We ran PBEsol on triclinic In2Ga3AsN4 (#1) (uniaxial strain ε = +1.6% along [001]) and found that its ΔE vs. the undeformed cell is 2.044 meV atom⁻¹ and its uniaxial normal stress (compression negative) is 2.778 GPa.